Computed values

| Formula | Space group | Case | Functional | Remark | Surface energy γ [J/m^2] |
|---|---|---|---|---|---|
| WAlGe(10-11) | #153 | - | r2SCAN | - | 2.0 |
| PrAl3C3(10-10) | #187 | - | r2SCAN | may be polar | 1.8 |
| Y3MgNi2Bi4(01-15) | #160 | no spin | r²SCAN+rVV10 | - | 1.0 |
| Hg2Zn2TeSe3 | C2 | (201) surface | r²SCAN+rVV10 | - | 0.4 |
| Y3Bi2O(001) | #129 | - | r2SCAN | - | 0.6 |
| FeZr6Br12 | R-3 | (10-11) surface | r²SCAN+rVV10 | - | 0.2 |
| La2Pt6Si(111) | #99 | - | LDA | - | 1.6 |
| Pd2AuTl(111) | #123 | - | r2SCAN | - | 1.0 |